When Pt6Al3In5Si (space group R3) is calculated with LDA (remark: doubtful: it includes the strain energy of another functional's geometry), the formation energy is -0.61 eV per atom.

We ran HISS on Pd5ZnP (space group P4/mmm) and found that its density of states within about 0.4 eV of the Fermi level is 0.244 states/eV per atom.

We ran N12 on the (100) surface of Rh3NiB2 (space group C2/m) (10.9 Å film) and found that its density of states within about 0.2 eV of the Fermi level is 0.918 states/eV per atom.

We ran EV93 on a film, in (110) orientation, of Zr2MnRh (approximately 11 Å thick) and found that its magnetic moment is 0.23 μB per atom.